Calculated properties

Task: estimate the DFT (r2SCAN) result for the (101) surface of PtSn<sub>4</sub> intermetallic (space group P4/nbm) (8.5 Å film).
Answer: surface energy per unit area 0.5 J m-2

Q: What does hybrid DFT (HSE06) give for the (010) Mg<sub>2</sub>Zn<sub>2</sub>S<sub>3</sub>Te surface (space group Cm) (10.0 Å film)?
A: The surface energy per unit area is 0.4 J m-2.

Q: What does DFT (r2SCAN) give for the (0001) surface of Mg2PdAl (space group P63/mmc) (8.6 Å film)?
A: The surface energy per unit area is 0.9 J m-2.

Task: estimate the DFT (LDA) result for the (100) CsNaPo surface (space group P4/nmm) (13.4 Å film).
Answer: surface energy per unit area 0.4 J m-2

Q: What does PET-MAD-S 1.6 (machine-learned potential) give for the (110) surface of Ba<sub>8</sub>ZnGa<sub>2</sub> intermetallic (space group C2/m) (5.5 Å film)?
A: The surface energy per unit area is 0.3 J m-2.

Q: What does HSEsol give for the (100) surface of Pd<sub>4</sub>Ag<sub>3</sub>Ga intermetallic (space group I4/mmm) (6.2 Å film) (remark: doubtful: it includes the strain energy of another functional's geometry)?
A: The surface energy per unit area is 1.3 J m-2.

Q: What does DFT (r2SCAN) give for the (001) surface of tantalum niobium carbide TaNbC<sub>2</sub> (space group I4<sub>1</sub>/amd) (6.7 Å film)?
A: The surface energy per unit area is 1.6 J m-2.

Task: estimate the DFT-PBEsol result for the (010) surface of hafnium platinum silicide HfPtSi<sub>2</sub> (space group Pmn2<sub>1</sub>) (17.1 Å film).
Answer: surface energy per unit area 2.0 J m-2